* C12H10Br3N2Sb (space group #2): r2SCAN+rVV10 average Bader charge of N -1.36 e, average Bader charge of H 0.09 e, average Bader charge of C 0.16 e, average Bader charge of Sb 1.53 e, average Bader charge of Br -0.56 e
* Mn3IrTe8 (space group #166): r2SCAN+rVV10 shortest Ir–Te distance 2.66 Å, shortest Mn–Te distance 2.70 Å
* Y10PtIn3 (space group #194): DFT (r2SCAN) D(EF) with spin-orbit interaction 0.65 per eV per atom
* Li2TlAlO4 (space group #121): DFT (r2SCAN) valence-band hole effective mass within the ab plane 2.5 m_e, hole eff. mass (c direction) 6.0 m_e
* RbGeSbO5 (space group #33): DFT (r2SCAN) n-type DOS effective mass 0.38 m_e, effective density of states in the conduction band at 300 K 5.9e+18 per cm³, energy difference between the first and second conduction bands 0.87 eV, hole mass 8.3 m_e, mdh* 13 m_e, valence band effective density of states Nv at 300 K 1.2e+21 per cm³
* TiRuPdAl (space group #99): DFT (r2SCAN) n(Ti 3d) per atom summed over filled states 2.7, Ti 3d-band center vs. EF (occupied states) -3.02 eV, n(Ru 4d) per atom summed over filled states 7.5, Ru 4d-band center vs. EF (occupied states) -3.17 eV, n(Pd 4d) per atom summed over filled states 9.2, Pd 4d-band center vs. EF (occupied states) -4.36 eV
* RbNpWO6 (space group #74): DFT (r2SCAN) valence band effective density of states Nv at 300 K 3.5e+19 per cm³, E(VB) − E(VB−1) in the spin channel of the valence-band maximum 0.20 eV, separation of the valence-band edges of the two spin channels 1.72 eV
* Ba3Au2Bi2 (space group #12): r2SCAN+rVV10 plasma frequency 2.64 eV, Fermi-surface rms average of vF 4.43 ×10⁵ m/s, electrical resistivity times electron MFP 36.3 ×10⁻¹⁶ Ω m², smallest intraband plasma frequency 1.25 eV, largest intraband plasma frequency 3.11 eV, product of resistivity and electron mean free path along the most favourable axis 26.7 ×10⁻¹⁶ Ω m²